compound & space group & system & method & remark & result \\
\hline
a-In-Zn-O (cation ratio In:Zn = 1:5) & - & O atom (bonded to 1 In and 3 Zn; 2.93 Å from the defect) at interstitial H (charge -1; as H on metal; nearest metals Zn at 1.6 Å, In at 1.9 Å, Zn at 2.2 Å, Zn at 3.1 Å and In at 3.2 Å) & r²SCAN & such values missed their lab check; a learned potential made the glass; usually not the lowest form at this charge; includes a lasting rearrangement of the glass & NQCC C_Q for ¹⁷O 3.11 MHz; EFG asymmetry parameter η 0.47 \\
a-In-Ga-O (cation ratio In:Ga = 1:1) & - & Ga atom (bonded to 5 O; 3.48 Å from the defect) at an O vacancy with one H 2.1 Å away (charge -1; as H on metal; the missing O was bonded to 1 In and 2 Ga; the metals nearest to the vacant site are Ga at 1.4 Å, In at 1.7 Å, Ga at 2.5 Å, Ga at 3.4 Å and Ga at 3.4 Å) & HSE06 on r2SCAN geometries & such values missed their lab check; a learned potential made the glass; the structure isn't a minimum in HSE06; metals trap two of the electrons, and in HSE06 such forms are almost never as stable as charge +1 & ⁷¹Ga quadrupole coupling C_Q (eQV_zz/h) 25.3 MHz \\
HZO & Pc & Mg_Hf–Ta_Hf, polar orthorhombic phase, Hf and Zr in alternate (001) planes, charge -2, spin 1/2, about C1 symmetry, nucleus: Ta with 7 O at 2.01 to 2.31 Å, part of the defect and with the most spin & HSE & transition-metal guests' couplings missed their lab check; much of the isotropic part may be the PAW potential's error; the PAW potential made test molecules' isotropic parts too large; the orbital term is left out, and may be large; the isotropic part lacks core polarization; in a test radical the isotropic part was over 25% off the all-electron value & isotropic hyperfine coupling constant of ¹⁸¹Ta -463 MHz \\
the gas-phase dissociative electron attachment e⁻ + MnCp(CO)(PH3) → Mn(CO)(PH3)⁻ + Cp & - & - & ωB97M-V//ωB97X-D3(BJ) & not checked against measurements; a ground state's spin is unsure; spin-contaminated & thermodynamic threshold energy at 0 K 3.21 eV \\
IGZO & P2/m & Hf_In–Zn_Ga, Ga and Zn ordered in rows, charge +1, spin 1/2, on the In site with 6 O at a mean 2.19 Å, about Cs symmetry, nucleus: O with 1 Ga at 1.94 Å and 2 Zn at 2.05 Å, with the most spin & PBEsol on HSE06 geometries & not a gapped ground state in this method & ¹⁷O isotropic hyperfine coupling constant -19.3 MHz; ¹⁷O anisotropic hfi parameter (A∥ − a)/2 -58.3 MHz; ¹⁷O CQ -3.33 MHz; local spin population from Voronoi analysis 0.424 electrons \\
amorphous Ga-Zn oxide (Ga:Zn = 1:1) & - & O atom (bonded to 1 Ga and 2 Zn; 3.43 Å from the defect) at interstitial H (charge +1; as a hydroxyl; nearest metals Zn at 2.3 Å, Ga at 2.6 Å, Ga at 2.6 Å, Zn at 2.6 Å and Zn at 2.7 Å) & r²SCAN & not checked against measurements; a learned potential made the glass; without the cell's charged background, about 0.2 eV higher per unit of positive charge; with the core hole its sign may differ & initial-state O 1s core-level binding energy shift relative to the O average in the defect-free film -0.07 eV; initial-state chemical shift of the O 1s XPS binding energy from the same atom's defect-free value 0.03 eV \\
HfB2 & P6/mmm & C trapped at a vacancy of Hf, C next to 3 B, host B displaced off the lattice sites, including the vacancy's formation, C taken from diamond, removed Hf referred to the pure element & PBEsol on rescaled r2SCAN geometries & not checked against measurements & solution energy E_sol excluding zero-point energy 8.61 eV \\
rhombohedral perovskite lanthanum aluminum oxide & - & Co_Al center, net spin moment: 0 μB for charge 0, 1 μB for charge -1, metastable defect configuration for charge -1 & r²SCAN & a lower electronic state was found; such values missed their lab check & PL band width W(0 K) for hole capture by the -1 state 0.59 eV \\
alpha-cristobalite SiO2 (101) surface carrying 4.9 × 10¹⁴ single silanols/cm² & - & band of the N-C stretch of CH2 bonded to C and N (mixed with the C-C stretch of CH3 bonded to C; the lower in wavenumber of 2 such; one mode per cell) at the reacting site after the step O-H* + Hf(NEtMe)4 → O-Hf(NEtMe)3* + HNEtMe, cell covering 1.6 square nanometres & rev-vdW-DF2 & such values missed their lab check in r2SCAN+rVV10; the product may have lower forms & vibrational frequency in the harmonic approximation 840 1/cm \\
gas-phase protolysis MoHCp2(OH) + H2O → MoCp2(OH)2 + H2 & - & - & r2SCAN-D4//ωB97X-D3(BJ) & the same calculation in ωB97M-V missed its lab check on activation energies & enthalpy barrier at 298 K with respect to the free reactants on the singlet potential energy surface 163.2 kJ/mol \\
C(111):H diamond surface, one H per top C atom & - & etch step (*C)2CH2 + H(g) → (*C)CH3 + *C• (H• breaking the C-C back bond; once the site has reacted with 1 H2), simulation cell with a 0.88 nm² cross-section parallel to the surface & transition-state theory on ωB97M-V//r2SCAN+rVV10 & r2SCAN+rVV10 missed its lab check on barriers; semilocal DFT tends to lower or remove radicals' barriers & log10 of the rate in s⁻¹ at which a free site reacts over the barrier with the gas at 1 Torr, 25 °C -16.5; log10 of the rate in s⁻¹ at which a free site reacts over the barrier with the gas at 1 Torr, 250 °C -7.2; log10 of the rate in s⁻¹ at which a free site reacts over the barrier with the gas at 1 Torr, 600 °C -2.3 \\
homogeneous gas reaction in which Rh(CH2CHCH2)(CO) oxidatively adds SiH2Cl2 to afford Rh(CH2CHCH2)(SiH2Cl)Cl(CO) & - & - & PW6B95-D3(BJ)//ωB97X-D3(BJ) & the same calculation in ωB97M-V missed its lab check on activation energies; part of the path wasn't followed, so the barrier may be higher; a lower saddle may exist & enthalpy barrier at 298 K with respect to the free reactants on the singlet potential energy surface -58.1 kJ/mol \\